Calculated properties

[transition-state theory on HSE06-D3(BJ)//r2SCAN+rVV10] hydroxylated α-cristobalite SiO2(101) (4.9 single silanols/nm²), HfCl4 adsorbed, in-plane cell area 1.63 nm², pressure of the gas 10 Pa (remark: not checked against measurements): log10(equilibrium coverage) of the molecularly adsorbed species at 250 °C, as a fraction of sites and with reactions neglected = -2.9
[transition-state theory on optB88-vdW//r2SCAN+rVV10] bare W(110), pentakis(dimethylamido)tantalum adsorbed on a full inhibitor layer of acetylacetone (enol) (bound by Hacac → C5H7O2* + ½ H2; 2.7 per nm²), less one molecule per cell,, 1.48 nm² cell, gas at 10 Pa (remark: not checked against measurements; with estimated vibrations): log10(equilibrium coverage) of the molecularly adsorbed species at 250 °C, as a fraction of sites and with reactions neglected = -5.2
[transition-state theory on r2SCAN+rVV10] bare Ru(0001), pentakis(dimethylamido)tantalum adsorbed on a full inhibitor layer of acetic acid (bound by AcOH → C2H3O2* + ½ H2; 7.6 per nm²), 1.57 nm² cell, gas at 10 Pa (remark: not checked against measurements; with estimated vibrations): log10(equilibrium coverage) of the molecularly adsorbed species at 250 °C, as a fraction of sites and with reactions neglected = -10.7
[transition-state theory on HSE06-D3(BJ)//r2SCAN+rVV10] amorphous HfO2 with 6.7 OH per nm², SnCl4 adsorbed, 1.19 nm² cell, gas at 10 Pa (remark: not checked against measurements; one patch of a glass that a learned potential made): log10(equilibrium coverage) of the molecularly adsorbed species at 250 °C, as a fraction of sites and with reactions neglected = 0.0
[transition-state theory on ωB97M-V//r2SCAN+rVV10] amorphous Al2O3 with 7.2 OH per nm², Mo(CO)6 adsorbed on a full inhibitor layer of pivalic acid (bound by tBuCOOH + OH* → C5H9O2* + H2O; 3.6 per nm²), less one molecule per cell,, 1.11 nm² cell, gas at 10 Pa (remark: not checked against measurements; one patch of a glass that a learned potential made; the slab has a lower form; with estimated vibrations): log10(equilibrium coverage) of the molecularly adsorbed species at 250 °C, as a fraction of sites and with reactions neglected = -7.9
[transition-state theory on r2SCAN+rVV10] bare Cu(111), RuO4 adsorbed on a full inhibitor layer of pivalic acid (bound by tBuCOOH → C5H9O2* + ½ H2; 3.4 per nm²), 1.48 nm² cell, gas at 10 Pa (remark: not checked against measurements; the inhibitors move aside, over an unknown barrier; with estimated vibrations): log10(equilibrium coverage) of the molecularly adsorbed species at 250 °C, as a fraction of sites and with reactions neglected = 0.0
[transition-state theory on rev-vdW-DF2//r2SCAN+rVV10] TiN(111) ending in a complete oxygen layer at the would-be nitrogen sites, with every third O atom bonded to H, MoF6 adsorbed, in-plane cell area 0.93 nm², pressure of the gas 10 Pa (remark: not checked against measurements; includes a rearrangement of the surface): log10(equilibrium coverage) of the molecularly adsorbed species at 250 °C, as a fraction of sites and with reactions neglected = -0.1
[transition-state theory on HSE06-D3(BJ)//r2SCAN+rVV10] amorphous Si3N4 film surface with NH2 and NH site densities of 4.3 and 4.3 nm⁻², respectively, (cyclopentadienyl)trimethoxohafnium adsorbed on a full inhibitor layer of acetylacetone (enol) (bound by Hacac + NH2* → C5H7O2* + NH3; 3.4 per nm²), in-plane cell area 1.16 nm², pressure of the gas 10 Pa (remark: not checked against measurements; one patch of a glass that a learned potential made; the slab has a lower form; with estimated vibrations): log10(equilibrium coverage) of the molecularly adsorbed species at 250 °C, as a fraction of sites and with reactions neglected = -6.9